With r2SCAN on HSE06 geometries, we obtain for silver replacing silicon in 3C-SiC (3C polytype, charge -1, spin 1, about C3v symmetry, nucleus: C with 4 Si at 1.87 to 1.89 Å, 2.91 Å from the atom with the most spin, mean of 3 alike) (remark: in a test radical the isotropic part was over 25% off the all-electron value) an isotropic ¹³C hyperfine coupling constant of 4.09 MHz and a ¹³C anisotropic hyperfine parameter b (A∥ = a + 2b) of 1.36 MHz.
With HSE06, we obtain for Al on C's site next to O on C's site in C in Fd-3m (charge -2, spin 1/2, about C1 symmetry, nucleus: C with 3 C at 1.48 to 1.49 Å, with the most spin) an isotropic ¹³C hyperfine coupling constant of 174 MHz, a ¹³C anisotropic hyperfine parameter b (A∥ = a + 2b) of 70.8 MHz, a ∫(ρ↑ − ρ↓) dV over the atom's Voronoi cell of 0.598 electrons, a s contribution to the site's PAW-sphere spin magnetisation of 0.037 electrons and a p-projected spin magnetization within the atom's PAW sphere of 0.384 electrons.